DFT results

According to HSE06, Zn on Hf's site near the interface of amorphous HfO2 on amorphous InGaZnO4 (0.5 Å into the amorphous HfO2 from interface 2, at a site bonded to 8 O) (remark: one site in one model; a metastable level; includes a wider rearrangement of the stack; involves a charge at which the stack's own anions bond to each other; not converged with the cell's size; this method missed its lab check; includes rebonding) has a vertical transition level relative to the a-InGaZnO4 valence band maximum, q = +1 → 0 of 3.07 eV, an E_rel (q: +1 → 0, after the vertical transition) of 1.78 eV, a vertical transition level relative to the a-InGaZnO4 valence band maximum, q = 0 → +1 of 0.33 eV, an E_rel (q: 0 → +1, after the vertical transition) of 0.96 eV and a mass-weighted structural difference between the equilibrium geometries in charge states +1 and 0 of 28.1 amu^½ Å. According to HSE06, interstitial chlorine near the interface between amorphous SiO2 and the underlying amorphous InGaZnO4 (0.1 Å inside a-InGaZnO4 from interface 2, coordinated by 1 O (q = +1) or by 1 In and 1 Si (q = -1)) (remark: one site in one model; a metastable level; the glass itself may hold the carrier; this method missed its lab check; includes rebonding) has a vertical transition level relative to the a-InGaZnO4 valence band maximum, q = 0 → -1 of 3.34 eV, an E_rel (q: 0 → -1, after the vertical transition) of 2.36 eV and a mass-weighted structural difference between the equilibrium geometries in charge states 0 and -1 of 10.3 amu^½ Å.